Computed values

With harmonic transition-state theory on optB88-vdW//rev-vdW-DF2, we obtain for HCOOH(a) → HCO(a) + OH(a) on Rh(211) precovered with 2.8 × 10¹⁴ CH$_{2}$CHCH$_{2}$/cm² (periodic surface cell of 1.07 square nanometres) (remark: the same calculation in rev-vdW-DF2 missed its lab check on clean surfaces' barriers; the layer rearranges into a higher form than its reference, and a lower one may exist) a log10 of the forward rate coefficient in s⁻¹ at 200 °C of 7.0, a log10 of the forward rate coefficient in s⁻¹ at 300 °C of 7.9 and a log10 of the forward rate coefficient in s⁻¹ at 400 °C of 8.5. With harmonic transition-state theory on optB88-vdW//rev-vdW-DF2, we obtain for the CHC(O)CC(O)O* + O* → CC(O)CC(O)O* + OH* step on the (100) surface of Ir (remark: the same calculation in rev-vdW-DF2 missed its lab check on barriers; a lower minimum lies just before the saddle) a log₁₀(k$_{1}$/s⁻¹), forward step, per site with θ = 1 for each adsorbed reactant, T = 200 °C of 6.2, a log₁₀(k$_{1}$/s⁻¹), forward step, per site with θ = 1 for each adsorbed reactant, T = 300 °C of 7.4 and a log₁₀(k$_{1}$/s⁻¹), forward step, per site with θ = 1 for each adsorbed reactant, T = 400 °C of 8.2. Calculations on (CH$_{3}$)$_{3}$CNH$_{2}$(ads) → CH$_{3}$C(CH$_{2}$)(CH$_{3}$)NH$_{2}$(ads) + H(ads) on Ru(0001) at a CH$_{3}$ precoverage of 5.9 nm⁻² (periodic surface cell of 1.02 square nanometres) with harmonic transition-state theory on rev-vdW-DF2 (remark: this method missed its lab check on clean surfaces' barriers; may be too fast, as any rise to the separated fragments isn't counted) yield a log10 of the forward rate coefficient in s⁻¹ at 200 °C of 6.6, a log10 of the forward rate coefficient in s⁻¹ at 300 °C of 7.6 and a log10 of the forward rate coefficient in s⁻¹ at 400 °C of 8.4. Calculations on the reaction CH3OH* → CH3O* + H* on Mo(110) precovered with 10.7 O per nm² (1.12 nm² cell) with harmonic transition-state theory on RPBE//rev-vdW-DF2 (remark: the layer has a lower arrangement that the search missed) yield a log10 of the forward rate coefficient in s⁻¹ at 200 °C of 6.0, a log10 of the forward rate coefficient in s⁻¹ at 300 °C of 7.2 and a log10 of the forward rate coefficient in s⁻¹ at 400 °C of 8.0.